Calculations on a (010) slab of MgBi₂O₄ (space group C2/m, monoclinic) (6.7 Å thick layer) with PBEsol+D3(BJ) (remark: doubtful: it includes the strain energy of another functional's geometry) yield a surface formation energy of 1.32 J m⁻².

Calculations on a (10-10) slab of Y₃CuAl₅ (space group P-62m, hexagonal) (6.0 Å thick layer) with DFT-LDA (remark: doubtful: it includes the strain energy of another functional's geometry) yield a surface formation energy of 1.61 J m⁻².

Calculations on a (10-10) slab of TiCu₂ (space group P6₃/mmc, hexagonal) (12.5 Å thick layer) with PET-OMat-S (machine-learned potential) yield a surface formation energy of 1.66 J m⁻².

Calculations on a (110) slab of Mn₂FePtNi₂ (space group P4mm, tetragonal) (3.8 Å thick layer) with PET-OMat-S (machine-learned potential) yield a surface formation energy of 1.89 J m⁻².